Computed values

With hybrid DFT (HSE06), we obtain for the (10-10) facet of hexagonal SnTe (stannous telluride) (space group P63/mmc) (11.2 Å film) (remark: doubtful: it includes the strain energy of another functional's geometry) a surface formation energy of 0.21 J/m².

Calculations on the (11-20) facet of rhombohedral ordered Hf0.5Zr0.5As0.5P0.5 (space group R3m) (5.5 Å film) with PET-OMat-S (machine-learned potential) yield a surface formation energy of 1.57 J/m².